Calculated properties

Task: estimate the rev-vdW-DF2 result for the surface step H<sub>2</sub>* → 2 H* over mixed Al/Ni-terminated NiAl(110) carrying 7.5 I per nm² (supercell area of 0.94 nm²) (remark: getting through the layer probably has a higher barrier).
Answer: H-H distance in the transition state (breaking bond) 1.29 Å, magnitude of the transition state's imaginary frequency (rigid slab) 790 cm-1, net Bader charge on the adsorbate in the transition state -0.32 e and zero-point correction to the forward barrier 0.01 eV